monoclinic yttrium nickel palladium oxide (Y₂NiPdO₆) in P2₁/c by r²SCAN+U → largest magnetic moment from the spin density integrated over an atomic sphere 1.63 μ_B, min E(other magnetic orders) − min E(altermagnetic orders) -6.2 meV per magnetic atom
tetragonal cerium magnesium germanide (Ce₂MgGe₂) in P4/mbm by r2SCAN → largest magnetic moment from the spin density integrated over an atomic sphere 0.97 μ_B, min E(other magnetic orders) − min E(altermagnetic orders) -42 meV per magnetic atom